First-principles data

At the G0W0 with spin-orbit coupling level, Be2Si2AsP3 (space group C2) shows a calculated VBM–CBM gap of 1.91 eV.
At the r2SCAN+rVV10 level, Li2BaAu (space group R3m) shows a cell volume per atom of 26.7 Å3/atom.
At the an estimate of Ce³⁺'s light (r2SCAN+U ΔSCF and a learned potential's force constants, scaled to measurement) level, LiSrMgGaS4 (space group I-4) shows an est. Ce(III) 5d-to-4f transition energy in emission of 3.04 eV.
According to r2SCAN, Mn5Al (space group P2/m) has a calculated VBM–CBM gap of 0.00 eV.
At the r2SCAN level, Co7Al3 (space group C2/m) (remark: 81% if the elements aren't told apart) shows a dominant facet family's share of the equilibrium crystal shape (ECS) area of 30 %.
According to the Bethe-Salpeter equation (on r2SCAN's bands, from HSE06's gap), CsHg2Br5 (space group P21/m) (gap: HSE06) has a first optically allowed excitonic transition energy (using the HSE06 bandgap) of 2.62 eV.
According to r2SCAN, Ti5TaC6 (space group C2/m) has a net magnetic moment μ of 0.00 μB per atom.
At the PBEsol level, Ba2Bi (space group I4/mmm) shows a bulk modulus B of 23 GPa.